| Crystal | Symmetry | Method | Result |
|---|---|---|---|
| tetragonal BaCuGa6 | P4/mmm | r²SCAN | average Bader volume of Ba 25.2 Å³; average Bader volume of Cu 15.5 Å³; average Bader volume of Ga 19.5 Å³ |
| triclinic C14H11Cl3N4O2 | P-1 | r2SCAN + SOC | SOC-induced valence-band spin splitting 0.00 meV; k-linear spin-splitting coefficient of the valence band 0.00 eV Å; CB spin splitting 0.00 meV; k-linear conduction-band spin-splitting coefficient 0.00 eV Å |
| YPt4Al | Cmmm | r²SCAN | colour parameter L* 81; a* coordinate in CIELAB color space -1; CIELAB b* (+ yellow, − blue) 2; CIELAB chroma 3 |
| O3-type CoNaO2 | - | r2SCAN+U | in-plane electron effective mass m*ab 1.1 m_e; electron effective mass along the c axis 2.0 m_e |
| hexagonal Ca2Ge3Pd | P6/mmm | r²SCAN | incompressibility 66 GPa |
| monoclinic KO6Te2 | C2/m | r²SCAN | distance to the convex hull 0.0 meV per atom; cohesive energy 3.76 eV/atom; density 4.94 g/cc; formation enthalpy with spin-orbit coupling -1.248 eV/atom |
| PtInF6 | P-1 | r²SCAN | mean-field transition temperature TMF 4.4 K; asymptotic Curie temperature -3.5 K; energy width of the spin-wave spectrum 2.7 meV; largest spin-wave velocity 1.9 km/s |
| hexagonal AsBaOSn | P63mc | r2SCAN+rVV10 | plasma energy 3.98 eV; rms band velocity at the Fermi level 7.38 ×10⁵ m/s; ρ0 × λ 23.8 ×10⁻¹⁶ Ω m²; plasma frequency along the direction where it is lowest 1.11 eV; largest principal value of ωp 4.81 eV; best-axis ρλ 16.3 ×10⁻¹⁶ Ω m² |
| monoclinic ordered Sr1.5Ca0.5CuO3 | Cm | r²SCAN | average volume per atom 14.0 Å³/atom |
| trigonal InO4RbSi | P31c | r²SCAN | distance to the convex hull 51 meV per atom; cohesive energy 5.10 eV/atom; density 4.03 g/cc |
| tetragonal Cl2F2Rb2Sn | I4/mmm | r2SCAN+rVV10 | shortest Sn–F bond length 2.34 Å; shortest Sn–Cl bond length 2.85 Å; shortest Rb–F bond length 3.21 Å |
| orthorhombic Nb4Ni | Fmmm | r²SCAN | incompressibility 182 GPa |
| rhombohedral Se8Ti3V | R-3m | HSE | calculated bandgap energy 0.00 eV |
| monoclinic BaF7MgSb | P21/c | r2SCAN shifted to the HSE06 gap | index of refraction at 589 nm for light polarized 42° from the c-axis 1.59; real part of the refractive index for E ∥ b at 589 nm 1.60; index of refraction at 589 nm along a principal axis tilted 37° from a 1.60 |
| orthorhombic Cu2Pd5Si | Pbam | r²SCAN | orbital-resolved DOS at EF for Pd 4d (eV⁻¹ per Pd atom) 0.29; orbital-resolved DOS at EF for Cu 3d (eV⁻¹ per Cu atom) 0.24; orbital-resolved DOS at EF for Si 3p (eV⁻¹ per Si atom) 0.46 |
| triclinic C8H8O2Se | P-1 | r2SCAN+rVV10 | distance to the convex hull 226 meV per atom; cohesive energy 4.85 eV/atom; density 1.96 g/cc |